Calculated properties

At the DFT (PBE) level, a sheet of ZrSSe shows a computed min. direct gap of 1.242 eV.

According to PET-OMat-S (machine-learned potential), V2CrTa3C6 (C2/m) (+0.8% biaxial strain in the (100) plane) has a strain energy per atom of 2.145 meV per atom and a mean in-plane stress (negative in compression) of 4.172 GPa.

According to DFT (PBEsol), monoclinic ordered Ta$_{0.25}$Nb$_{0.75}$S$_{2}$ (P2/m) has a DOS within ~0.4 eV of E$_{F}$ of 0.554 states/eV per atom.

At the DFT (PBEsol) level, orthorhombic Mg$_{3}$Cu$_{5}$ (C222) shows a DOS within ~0.2 eV of E$_{F}$ of 0.313 states/eV per atom.

According to DFT (PBE), vacancy-ordered double perovskite Rb$_{2}$SnBr$_{6}$ (under biaxial strain of +1% in the (110) plane) has a density ρ of 3.789 g/cm³, a mean nearest-neighbor separation of 2.922 angstrom, a smallest first-neighbour distance of bromine of 2.651 angstrom, a largest Br–ligand distance in the first coordination shell of 2.656 angstrom and a strain along the (110) plane normal of -0.678 %.

At the DFT (PBE) level, tetragonal Hf$_{2}$CN (P4/mmm) (at the lattice parameters of Ti$_{2}$CN) shows an elastic constant C$_{13}$ of 210.3 GPa, an elastic constant C$_{33}$ of 1215 GPa and an elastic constant C$_{44}$ of 209.3 GPa.

Measurements on In0.5Al0.5N (alloy, wurtzite, P63mc) find an optical gap of 2.56 eV (film, sputtered on sapphire, degenerate n-type 10^20-10^21 cm-3, Burstein-Moss shifted). At the PBE0 level, trigonal ordered In$_{0.5}$Al$_{0.5}$N (P3m1) shows a computed bandgap of 2.77 eV.

At the r2SCAN meta-GGA level, monoclinic BiSbSeTe$_{2}$ (Cm) (remark: doubtful: it includes the strain energy of another functional's geometry) shows a formation enthalpy of -0.22 eV per atom.

According to HSE06 hybrid DFT, trigonal ScInGa$_{2}$O$_{6}$ (P$\bar{3}$m1) (under biaxial strain of -1% in the (0001) plane) has a computed bandgap of 3.93 eV.

According to PET-OMAD-S (machine-learned potential), rhombohedral ordered Ga$_{0.5}$Al$_{0.5}$N (R3m) has a B$_{0}$ of 142 GPa.

According to revPBE, orthorhombic CuBiTeSe (Pmc2$_{1}$) (under biaxial strain of +3% in the (100) plane) (remark: doubtful: so small a gap may close between the k-points) has a computed bandgap of 0.09 eV.

According to HSE06 hybrid DFT, tetragonal Ba$_{3}$ZrTi$_{2}$O$_{9}$ (P4mm) (at 15 GPa) has a computed min. direct gap of 3.406 eV.

At the r2SCAN meta-GGA level, orthorhombic Na$_{2}$FeGe$_{2}$O$_{6}$ (Fdd2) shows a magnetic moment per atom of 0.36 μB/atom.

At the HSE06@PBE level, monoclinic Ga$_{5}$AlP$_{5}$As (Cm) (under biaxial strain of -0.5% in the (001) plane) shows a computed bandgap of 1.20 eV.

At the PBE0@PBE level, monoclinic ordered Hf$_{0.5}$Zr$_{0.5}$S$_{2}$ (P2/m) (under biaxial strain of -1% in the (100) plane) shows a computed min. direct gap of 2.472 eV.

According to r2SCAN meta-GGA, AuGaO2 (P4/mmm) has a ⟨v$_{F}$⟩ of 1.906 10⁵ m/s.